DFT results

We ran r2SCAN+rVV10 on a surface Ru atom (bonded to 9 Ru, and to F of the adsorbate; 1.2 Å below the adsorbate-free surface's top heavy atom; one of 4 alike) beside the adsorbed product of the step WF6 → WF5* + F* on Ru(0001), with a quarter layer of O in hcp hollows (2×2) (coverage 0.99 per nm²) (remark: the product may have lower forms) and found that its min. Ru-Ru bond distance is 2.56 angstrom, its longest Ru–Ru bond length is 2.77 angstrom and its distance from surface Ru to the bonded F atom of the adsorbate is 2.13 angstrom.
When the reaction La-O + H2O → La-OH + H-O of one molecule with one La-O bond in a-La2O3 (single representative site, r(La–O) = 2.34 Å, 7 O on the attacked La, 4 La on the leaving O, angles to the bond 96°/102°/102°) is calculated with r2SCAN+rVV10 (remark: not checked against measurements; a learned potential made the glass; other bonds change too; the search is unsure in glasses with a metal), the energy of the unreacted molecule adjacent to the bond vs. the isolated molecule and guest-free glass is 0.17 eV.
We ran optB88-vdW//rev-vdW-DF2 on the splitting of surface-bound HCOOH into surface-bound CHOH and O on the rhodium (211) surface already carrying 1.7 cyclopentadienyl ligands per square nanometer (periodic surface cell of 1.78 square nanometres) (remark: the same calculation in rev-vdW-DF2 missed its lab check on clean surfaces' barriers; the barrier may be too high, as the path starts above the reactants' lowest state; the search may have missed a lower arrangement of the layer) and found that its activation energy from the adsorbed reactant is 1.16 eV and its reverse barrier referenced to the products adsorbed separately is 1.40 eV.
We ran rev-vdW-DF2 on the band of the bend of OH bonded to two Hf (the lower in wavenumber of 2 such; one mode per cell) at the reacting site before the step OH* + MeSO3H → O3SMe* + H2O on hydroxylated monoclinic HfO2(-111) with terminal and bridging OH densities of 2.3 and 2.3 nm⁻² respectively (slab model with a cell area of 1.3 nm²) (remark: such values missed their lab check in r2SCAN+rVV10) and found that its ω_harm is 947 cm-1.